Calculated properties

1. elementary step O2* → 2O* on Ru(0001) with an O precoverage of 5.9 × 10¹⁴ atoms/cm², supercell area of 1.02 nm²: harmonic transition-state theory on r2SCAN+rVV10//rev-vdW-DF2 (remark: the same calculation in rev-vdW-DF2 missed its lab check on clean surfaces' barriers; no saddle, as the path falls straight to the products) log10 of the forward rate coefficient in s⁻¹ at 200 °C 12.5, log10 of the forward rate coefficient in s⁻¹ at 300 °C 12.6, log10 of the forward rate coefficient in s⁻¹ at 400 °C 12.7, log10 of the backward rate constant in site⁻¹ s⁻¹ at 300 °C and unit coverages -13.3
2. NBN* → BN* + N* on Mo(110): harmonic transition-state theory on optB88-vdW//rev-vdW-DF2 (remark: the same calculation in rev-vdW-DF2 missed its lab check on barriers) log10 of the forward rate coefficient in s⁻¹ at 200 °C 3.1, log10 of the forward rate coefficient in s⁻¹ at 300 °C 4.9, log10 of the forward rate coefficient in s⁻¹ at 400 °C 6.2, log10 of the backward rate constant in site⁻¹ s⁻¹ at 300 °C and unit coverages 2.4